First-principles data

Q: What does PBEsol give for Pd4GeSi (P4/mmm) (remark: doubtful)?
A: The DOS near EF (about ±0.2 eV) is 0.365 states/eV per atom.

Q: What does PBEsol give for indium germanide (In3Ge) (I4/mmm) (keeping the In3Sn lattice) (remark: doubtful)?
A: The DOS near EF (about ±0.2 eV) is 0.476 states/eV per atom.

Q: What does LDA give for NiRu2Al3 intermetallic (P-3m1)?
A: The DOS near EF (about ±0.2 eV) is 0.230 states/eV per atom.

Q: What does r2SCAN give for Sc4Ge2Br3Cl (Cm)?
A: The DOS near EF (about ±0.2 eV) is 0.108 states/eV per atom.

Task: estimate the r2SCAN result for tungsten vanadium carbide (WVC2) (R-3m) (keeping the WTiC2 lattice).
Answer: DOS near EF (about ±0.2 eV) 0.564 states/eV per atom, Fermi velocity averaged over the Fermi surface 5.430 10⁵ m/s, Drude ħω_p (rms average over x, y and z) 6.989 eV, ħω_p,ab 7.045 eV, bare c-axis plasma frequency ωp,c 6.876 eV and product of resistivity and electron mean free path, averaged over directions 6.054 10⁻¹⁶ Ω m²

Task: estimate the r2SCAN result for Pb7Sn3 intermetallic (C2/m) (+2% isotropic strain within the (001) plane).
Answer: DOS near EF (about ±0.2 eV) 0.490 states/eV per atom and direction-averaged in-plane stress σip (positive for tension) 1.347 GPa

Task: estimate the WC+SOC result for HfTi2Ru intermetallic (P4/mmm).
Answer: DOS near EF (about ±0.2 eV) 1.092 states/eV per atom and Fermi velocity averaged over the Fermi surface 2.874 10⁵ m/s

Task: estimate the PBEsol result for zirconium indium boride (Zr3InB) (Pm-3m).
Answer: DOS near EF (about ±0.2 eV) 0.601 states/eV per atom, modulus of rigidity (Hill average) 82.20 GPa, modulus of elasticity (Hill average) 201.3 GPa, elastic stiffness constant C11 266.3 GPa, elastic stiffness constant C12 49.38 GPa and elastic stiffness constant C44 68.20 GPa

Task: estimate the HSE06 result for rutile iridium dioxide (under uniaxial strain of +2% in the [100] direction, other dimensions fixed).
Answer: DOS near EF (about ±0.2 eV) 0.386 states/eV per atom, strain energy Es 4.721 meV atom⁻¹ and tension-positive uniaxial stress 7.120 GPa

Task: estimate the r²SCAN+rVV10 result for zirconium indium nitride (Zr2InN) (R-3m).
Answer: DOS near EF (about ±0.2 eV) 0.440 states/eV per atom and Fermi velocity averaged over the Fermi surface 3.956 10⁵ m/s

Task: estimate the LDA result for MoCu2Al intermetallic (P4mm).
Answer: DOS near EF (about ±0.2 eV) 0.383 states/eV per atom and Fermi velocity averaged over the Fermi surface 5.345 10⁵ m/s

Q: What does PBEsol give for AuCu intermetallic (R-3m)?
A: The DOS near EF (about ±0.2 eV) is 0.308 states/eV per atom, the Fermi velocity averaged over the Fermi surface is 11.10 10⁵ m/s, the Drude ħω_p (rms average over x, y and z) is 8.543 eV, the ħω_p,ab is 8.595 eV, the bare c-axis plasma frequency ωp,c is 8.436 eV and the product of resistivity and electron mean free path, averaged over directions is 7.776 10⁻¹⁶ Ω m².

Q: What does vdW-DF-C09 give for CoNiGeSi3 (R3m) (under uniaxial strain of +1.6% in the [0001] direction, other dimensions fixed)?
A: The DOS near EF (about ±0.2 eV) is 0.197 states/eV per atom, the strain energy Es is 2.613 meV atom⁻¹ and the tension-positive uniaxial stress is 3.581 GPa.

Task: estimate the PBEsol+SOC result for Sc2Co3Pt (R-3m).
Answer: DOS near EF (about ±0.2 eV) 0.847 states/eV per atom, maximum atom-resolved spin moment 1.185 μB and maximum absolute site-resolved orbital moment m_orb 0.048 μB

Task: estimate the LDA result for Co2NiSn3 intermetallic (C2/m).
Answer: DOS near EF (about ±0.2 eV) 0.699 states/eV per atom

Q: What does OFR2 give for Ti3RuZn4 intermetallic (P4/mmm)?
A: The DOS near EF (about ±0.2 eV) is 0.862 states/eV per atom.